Formula; Space group; System; Method; Remark; Result
Zr3Zn4In2; C2/m; -; OFR2; -; calculated bandgap 0.00 eV
hexagonal Ca3AgGa3Sn2; P-62m; -; MACE-MPA-0 (machine-learned potential); without LO-TO splitting; highest optical phonon frequency at Γ 182 1/cm
monoclinic Pb7S5SeTe; Cm; neutral point defect Se_S (site 3 of 5), 42-atom cell, from the pure elements; PET-MAD-S 1.6 (machine-learned potential); -; ΔE_f 0.05 eV
rhombohedral Sc8C3N; R-3m; -; hybrid DFT (HSE06); -; density of states within about 0.4 eV of the Fermi energy 0.335 states/eV per atom
orthorhombic MgV2O5; Cmcm; point defect Cd_V, 12.5% Cd; DFT (r2SCAN); -; "net spin magnetisation per cell 5 μB; maximum spin magnetic moment on a single atom 0.972 μB"
tetragonal YPd2Zn4(100); P4_2/mnm; 11.0 Å film; optB88-vdW; -; work function Φ 4.37 eV
PtPd2Au; C2/m; In substituting for Au, 1 in 9; DFT (r2SCAN); -; substitution energy E_sub -1.38 eV
Li4SrAs2; R-3m; (11-20) surface, 10.9 Å film; mBEEF; -; E_vac − E_CBM 2.64 eV